Computed values

beryllium nitride (space group Cmc2_1) by DFT-r2SCAN → shear modulus 26 GPa, Young's modulus 73 GPa
W4Si (space group I4/m), (121) surface by DFT-r2SCAN → work function 4.97 eV
NaCa5MgNi3O12 (space group C2) by DFT-r2SCAN → formation energy -2.27 eV/atom
post-aragonite strontium carbonate by DFT-r2SCAN → theoretical least direct gap 5.46 eV
NiCr2Se4 (nickel chromium selenide) (space group C2/m) by r²SCAN+rVV10 → volume 18.4 Å³/atom
Ni2ZrO5 (space group P21/c) by r²SCAN+U → volume 10.1 Å³/atom
Ba2LaRuNb4O15 (space group P4/mbm) by DFT-r2SCAN → formation energy -2.96 eV/atom
TeClF3 (space group P4_1) by diffusion Monte Carlo on cohesion (with LDA's fixed nodes, against r²SCAN+rVV10) → correction by diffusion Monte Carlo to the cohesive energy -0.41 eV per atom
Y3CuTe5 (yttrium copper telluride) (space group Cm), (100) face by DFT-r2SCAN → surface energy 0.33 J/m2
SnSb2Se3S (space group Pm) by r²SCAN+rVV10 → density 5.54 g/cm³, energy above competing phases 9 meV/atom, cohesive energy 3.24 eV/atom
Hf2Mn4Zn3C3 (hafnium manganese zinc carbide) (space group Cmcm), double counting: fixed, bands: r2scan, kelvin: 600 by r²SCAN+DMFT at 600 K with a fixed double counting, paramagnetic → paramagnet's gap by DMFT 0.0 eV, mass enhancement by DMFT 1.44, electronic heat capacity coefficient γ by DMFT, per formula unit 26.8 mJ/(mol K²), paramagnet's largest lasting local moment along one axis by DMFT 0.36 μB, largest instantaneous local moment along one axis by DMFT 1.89 μB
NiTi2Te5 (nickel titanium telluride) (space group R-3m) by r²SCAN+rVV10 (remark: the magnetic order is undecided) → largest atomic moment 0.15 μB, magnetisation 0.01 T, size of the spin polarisation at Fermi level 20 %, lead of parallel spins over the best other order 1 meV per magnetic atom
CuScSiS4 (space group I-4) by DFT-r2SCAN → bulk modulus 45 GPa
TiTa3WB5O20 (space group Imm2) by DFT-HSE06 → density 7.37 g/cm³, energy above competing phases 34 meV/atom
chromium sulfide bromide(001) slab (space group Pmmn) by r²SCAN+rVV10 → ionization energy 6.42 eV
Na2Cd3S6 (sodium cadmium sulfide) (space group C2) by G0W0@HSE06 → least direct gap by G0W0 from HSE06 2.41 eV, excess of the least direct gap over the band gap by G0W0 from HSE06 0.00 eV
MnPoO3 (space group Pnma), start: HSE06 by spin-polarised G0W0@HSE06 → margin from the conduction edge up to the lowest empty d level by G0W0 from HSE06 2.80 eV
Cd3BeTe4 (cadmium beryllium telluride) (space group Cmc2_1) by DFT-HSE06 → formation energy -0.53 eV/atom
NbMoMn3P5 (niobium molybdenum manganese phosphide) (space group Pnnm) by r²SCAN+rVV10 → formation energy -0.71 eV/atom
V2Bi intermetallic (space group I4/mmm) by r²SCAN+rVV10 → density 8.56 g/cm³, cohesive energy 4.11 eV/atom, states at Fermi level 0.50 per eV per atom
Au2IrO3 (space group C2/m) by DFT-r2SCAN → volume 13.8 Å³/atom
Y2MgO4 (yttrium magnesium oxide) (space group P4/mmm) by DFT-r2SCAN → volume 13.6 Å³/atom
BaPbCr2O5 (barium lead chromium oxide) (space group P1) by r²SCAN+U → theoretical least direct gap 2.54 eV
Zn2MnWS6 (zinc manganese tungsten sulfide) (space group P1) by r²SCAN+rVV10 → volume 19.0 Å³/atom